First-principles data

r²SCAN gives Y2CuSi (Amm2) an unscreened plasma frequency of 2.51 eV, a vF,rms of 2.80 ×10⁵ m/s, a figure of merit ρ0λ of 23.3 ×10⁻¹⁶ Ω m², a minimum unscreened plasma frequency of 1.93 eV, a max. plasma freq. of 3.29 eV and a resistivity–mean free path product along the best axis of 14.2 ×10⁻¹⁶ Ω m². r²SCAN gives CsCl-type YCu an unscreened plasma frequency of 5.36 eV, a vF,rms of 6.55 ×10⁵ m/s and a figure of merit ρ0λ of 11.3 ×10⁻¹⁶ Ω m².